BiSbIBr₅, two-dimensional (2D) nanosheet, +0.75% biaxial strain in its plane by HSE06@PBE (remark: doubtful) → ionisation energy 7.31 eV
YScTa2O8 in P2, +1.6% biaxial strain in the (001) plane, other dimensions held by HSEsol → calculated E_gap 5.66 eV
GaCuSe₂ in I4₁/amd by DFT (r2SCAN) → near-Fermi-level density of states (DOS, window half-width ≈ 0.2 eV) 0.359 states/eV per atom
Bi₂Mg₂Ca in P3̄m1, +0.5% uniaxial strain along [1-100] by DFT (r2SCAN) → lowest zone-center optical phonon frequency (negative if imaginary) 58.49 cm-1
CsCl-type HgLa by DFT (r2SCAN) → near-Fermi-level density of states (DOS, window half-width ≈ 0.2 eV) 1.376 states/eV per atom, avg. Fermi velocity vF 3.207 10⁵ m/s
froodite (PdBi₂), started as P-1 by PET-OMAD-S (machine-learned potential) (remark: doubtful: it includes the strain energy of another functional's geometry) → E_form -0.27 eV atom⁻¹
Ni₄Ti₄GeSi₃ in Pm by DFT-PBEsol → near-Fermi-level density of states (DOS, window half-width ≈ 0.4 eV) 0.536 states/eV per atom
Nb₂LaKO₆ in P4/mmm by r²SCAN+rVV10 → near-Fermi-level density of states (DOS, window half-width ≈ 0.2 eV) 0.286 states/eV per atom
InSbSe₃, two-dimensional (2D) nanosheet, on the lattice of BiSbSe3 by optB86b-vdW (remark: doubtful) → conduction band minimum below the vacuum level 5.43 eV
AlAgTa₆ in Pm3̄, +0.75% biaxial strain in the (001) plane by DFT-PBEsol → near-Fermi-level density of states (DOS, window half-width ≈ 0.2 eV) 1.372 states/eV per atom
ordered SnS₀.₅Se₀.₅, two-dimensional (2D) nanosheet by WC → lowest zone-center optical phonon frequency (negative if imaginary) 36.34 cm-1
Na2Cd3Se4 in P-43m by DFT-PBEsol → elastic stiffness c44 11.29 GPa